Computed values

freestanding ZrO2 membrane with (111) faces and 4 cation layers, derived from the polar oIII polymorph (Pca2_1), polar along c, 1×2 lateral cell, O²⁻ excess on the positive face and equal deficit on the negative face, each 1 per 92 Å² / r2SCAN+rVV10 (remark: not checked against measurements) / percent change in the distance between cation planes 1 and 2 with respect to the bulk (counting from the positively polarized surface): -0.6 % / percent change in the distance between cation planes 2 and 3 with respect to the bulk (counting from the positively polarized surface): 0.0 % / percent change in the distance between cation planes 3 and 4 with respect to the bulk (counting from the positively polarized surface): -0.1 %
isolated slab with 8 metal-atom layers built from bulk P42/nmc Hf0.5Zr0.5O2 in the (100) orientation, bare slab biaxially strained by -3%, Hf and Zr on alternating cation planes, indices based on a 3.6 × 3.6 × 5.2 Å unit cell / r2SCAN+rVV10 (remark: this method missed its lab check; the film left that phase as it relaxed, and what it became depends on the search) / interlayer relaxation between cation layers 1 and 2 relative to the bulk (numbered from the surface with the higher vacuum level): -11.0 % / interlayer relaxation between cation layers 2 and 3 relative to the bulk (numbered from the surface with the higher vacuum level): 6.8 % / interlayer relaxation between cation layers 3 and 4 relative to the bulk (numbered from the surface with the higher vacuum level): 6.3 % / interlayer relaxation between cation layers 4 and 5 relative to the bulk (numbered from the surface with the higher vacuum level): 3.3 % / interlayer relaxation between cation layers 5 and 6 relative to the bulk (numbered from the surface with the higher vacuum level): 6.4 % / interlayer relaxation between cation layers 6 and 7 relative to the bulk (numbered from the surface with the higher vacuum level): 6.4 %
freestanding corundum-type Al2O3 (α phase, R-3c) nanosheet with (0001) faces and a thickness of 8 cation layers, Miller indices based on a 4.8 × 4.8 × 13.0 Å unit cell, relaxed in-plane lattice constants, areas taken before relaxation, unpassivated / r2SCAN+rVV10 (remark: this method missed its lab check) / cation layer 1–2 spacing change vs. bulk (layer 1 at surface, avg. of both sides): -21.3 % / cation layer 2–3 spacing change vs. bulk (layer 1 at surface, avg. of both sides): 2.8 % / cation layer 3–4 spacing change vs. bulk (layer 1 at surface, avg. of both sides): 0.3 % / cation layer 4–5 spacing change vs. bulk (layer 1 at surface, avg. of both sides): -1.0 %
substrate-free brookite-type TiO2 film ((001) orientation, 6 cation layers), orientation given for a 9.2 × 5.4 × 5.1 Å bulk cell, each surface carrying 1 adsorbed NH3 per 50 Å² / r2SCAN+rVV10 (remark: not checked against measurements) / cation layer 1–2 spacing change vs. bulk (layer 1 at surface, avg. of both sides): -1.4 % / cation layer 2–3 spacing change vs. bulk (layer 1 at surface, avg. of both sides): 1.4 % / cation layer 3–4 spacing change vs. bulk (layer 1 at surface, avg. of both sides): -0.4 %